Computed values

According to DFT (PBEsol), TlSbF4 [No. 5] (remark: doubtful: it relaxed to a cell whose proportions differ from the given one's by over 8%) has a frequency of the lowest Γ-point optical mode (negative values denote imaginary frequencies) of 42.54 cm^-1.

According to r2SCAN meta-GGA, In2Al2PAs3 [P3m1] has a frequency of the lowest Γ-point optical mode (negative values denote imaginary frequencies) of 43.26 cm^-1.

According to r2SCAN meta-GGA, Hf2ZrN [No. 65] (+2.4% uniaxial strain along [010]) has a frequency of the lowest Γ-point optical mode (negative values denote imaginary frequencies) of 108.1 cm^-1.

At the HSE06 hybrid DFT level, LaScZn2 [No. 123] shows a frequency of the lowest Γ-point optical mode (negative values denote imaginary frequencies) of 91.32 cm^-1.

According to PET-MAD-S 1.6 (machine-learned potential), NaClF6 [No. 148] has a frequency of the lowest Γ-point optical mode (negative values denote imaginary frequencies) of 19.08 cm^-1.

According to PET-OMat-S (machine-learned potential), L12 PtNi3 (+0.5% biaxial strain in the (001) plane) has a frequency of the lowest Γ-point optical mode (negative values denote imaginary frequencies) of 150.6 cm^-1.

According to r2SCAN meta-GGA, Ta5W [No. 123] has a frequency of the lowest Γ-point optical mode (negative values denote imaginary frequencies) of 55.46 cm^-1.

According to Stillinger-Weber (force field), Hg2Zn3STe4 [No. 160] has a frequency of the lowest Γ-point optical mode (negative values denote imaginary frequencies) of 26.43 cm^-1.